Computed values

At the ωB97M-V//ωB97X-D3(BJ) level, gaseous WO2Br (name: bromodioxotungsten) shows a W 5d component of the MO hosting the attached electron after geometry relaxation of the anion of 62 %, a W 6s component of the MO hosting the attached electron after geometry relaxation of the anion of 33 %, an O 2p component of the MO hosting the attached electron after geometry relaxation of the anion of 4 % and a r.m.s. radius of the attached electron's orbital in the geometry-optimised anion of 1.6 Å.

According to ωB97M-V//ωB97X-D3(BJ), gaseous WF2Cl2 (name: dichlorodifluorotungsten) has a W 5d component of the MO hosting the attached electron after geometry relaxation of the anion of 76 %, a Cl 3p component of the MO hosting the attached electron after geometry relaxation of the anion of 17 %, a W 6s component of the MO hosting the attached electron after geometry relaxation of the anion of 5 % and a r.m.s. radius of the attached electron's orbital in the geometry-optimised anion of 1.6 Å.

At the ωB97M-V//ωB97X-D3(BJ) level, gaseous W(CF3)F5 (name: pentafluoro(trifluoromethyl)tungsten) shows a W 5d component of the MO hosting the attached electron after geometry relaxation of the anion of 69 %, a F 2p component of the MO hosting the attached electron after geometry relaxation of the anion of 25 %, a proportion of the added electron's orbital lying outside the occupied shells of the free atoms at the optimized anion geometry of 6 % and a r.m.s. radius of the attached electron's orbital in the geometry-optimised anion of 1.4 Å.

According to ωB97M-V//ωB97X-D3(BJ), gaseous WCl5(OH2) (name: aquapentachlorotungsten) has a W 5d component of the MO hosting the attached electron after geometry relaxation of the anion of 67 %, a Cl 3p component of the MO hosting the attached electron after geometry relaxation of the anion of 29 % and a r.m.s. radius of the attached electron's orbital in the geometry-optimised anion of 1.7 Å.

At the ωB97M-V//ωB97X-D3(BJ) level, gaseous WCp(CO)(NO) (name: carbonyl(cyclopentadienyl)(nitrosyl)tungsten) shows a W 5d component of the MO hosting the attached electron after geometry relaxation of the anion of 54 %, a C 2p component of the MO hosting the attached electron after geometry relaxation of the anion of 26 %, an O 2p component of the MO hosting the attached electron after geometry relaxation of the anion of 16 % and a r.m.s. radius of the attached electron's orbital in the geometry-optimised anion of 1.8 Å.

At the ωB97M-V//ωB97X-D3(BJ) level, gaseous W(CO)(NH3) (name: ammine(carbonyl)tungsten) (remark: spin-contaminated) shows a W 5d component of the MO hosting the attached electron after geometry relaxation of the anion of 46 %, a C 2p component of the MO hosting the attached electron after geometry relaxation of the anion of 30 %, an O 2p component of the MO hosting the attached electron after geometry relaxation of the anion of 20 % and a r.m.s. radius of the attached electron's orbital in the geometry-optimised anion of 1.7 Å.

According to ωB97M-V//ωB97X-D3(BJ), gaseous WO(OMe)2 (name: dimethoxooxotungsten) has a W 5d component of the MO hosting the attached electron after geometry relaxation of the anion of 80 %, an O 2p component of the MO hosting the attached electron after geometry relaxation of the anion of 8 %, a W 6s component of the MO hosting the attached electron after geometry relaxation of the anion of 6 % and a r.m.s. radius of the attached electron's orbital in the geometry-optimised anion of 1.4 Å.

According to ωB97M-V//ωB97X-D3(BJ), gaseous WHCl3 (name: trichlorohydridotungsten) has a W 5d component of the MO hosting the attached electron after geometry relaxation of the anion of 70 %, a Cl 3p component of the MO hosting the attached electron after geometry relaxation of the anion of 22 % and a r.m.s. radius of the attached electron's orbital in the geometry-optimised anion of 1.7 Å.

At the ωB97M-V//ωB97X-D3(BJ) level, gaseous WBr5 (name: tungsten pentabromide) shows a W 5d component of the MO hosting the attached electron after geometry relaxation of the anion of 67 %, a Br 4p component of the MO hosting the attached electron after geometry relaxation of the anion of 31 % and a r.m.s. radius of the attached electron's orbital in the geometry-optimised anion of 1.8 Å.

According to ωB97M-V//ωB97X-D3(BJ), gaseous WCl5 (name: tungsten pentachloride) has a W 5d component of the MO hosting the attached electron after geometry relaxation of the anion of 67 %, a Cl 3p component of the MO hosting the attached electron after geometry relaxation of the anion of 30 % and a r.m.s. radius of the attached electron's orbital in the geometry-optimised anion of 1.7 Å.

At the ωB97M-V//ωB97X-D3(BJ) level, gaseous WH2Cl3 (name: trichlorodihydridotungsten) shows a W 5d component of the MO hosting the attached electron after geometry relaxation of the anion of 76 %, a Cl 3p component of the MO hosting the attached electron after geometry relaxation of the anion of 21 % and a r.m.s. radius of the attached electron's orbital in the geometry-optimised anion of 1.6 Å.

According to ωB97M-V//ωB97X-D3(BJ), gaseous WO2F2 (name: difluorodioxotungsten) has a W 5d component of the MO hosting the attached electron after geometry relaxation of the anion of 60 %, a W 6s component of the MO hosting the attached electron after geometry relaxation of the anion of 15 %, a F 2p component of the MO hosting the attached electron after geometry relaxation of the anion of 12 %, an O 2p component of the MO hosting the attached electron after geometry relaxation of the anion of 8 % and a r.m.s. radius of the attached electron's orbital in the geometry-optimised anion of 1.5 Å.

At the ωB97M-V//ωB97X-D3(BJ) level, gaseous WFCl2 (name: dichlorofluorotungsten) (remark: a ground state's spin is unsure) shows a W 5d component of the MO hosting the attached electron after geometry relaxation of the anion of 67 %, a Cl 3p component of the MO hosting the attached electron after geometry relaxation of the anion of 13 %, a W 6s component of the MO hosting the attached electron after geometry relaxation of the anion of 8 %, a F 2p component of the MO hosting the attached electron after geometry relaxation of the anion of 7 % and a r.m.s. radius of the attached electron's orbital in the geometry-optimised anion of 1.6 Å.

At the ωB97M-V//ωB97X-D3(BJ) level, gaseous W(vinyl)Cl5 (name: pentachloro(vinyl)tungsten) shows a W 5d component of the MO hosting the attached electron after geometry relaxation of the anion of 67 %, a Cl 3p component of the MO hosting the attached electron after geometry relaxation of the anion of 27 % and a r.m.s. radius of the attached electron's orbital in the geometry-optimised anion of 1.8 Å.

At the ωB97M-V//ωB97X-D3(BJ) level, gaseous WCl5(NHMe2) (name: pentachloro(dimethylamine)tungsten) shows a W 5d component of the MO hosting the attached electron after geometry relaxation of the anion of 68 %, a Cl 3p component of the MO hosting the attached electron after geometry relaxation of the anion of 28 % and a r.m.s. radius of the attached electron's orbital in the geometry-optimised anion of 1.7 Å.

At the ωB97M-V//ωB97X-D3(BJ) level, gaseous WCl5(PMe3) (name: pentachloro(trimethylphosphine)tungsten) shows a W 5d component of the MO hosting the attached electron after geometry relaxation of the anion of 67 %, a Cl 3p component of the MO hosting the attached electron after geometry relaxation of the anion of 29 % and a r.m.s. radius of the attached electron's orbital in the geometry-optimised anion of 1.8 Å.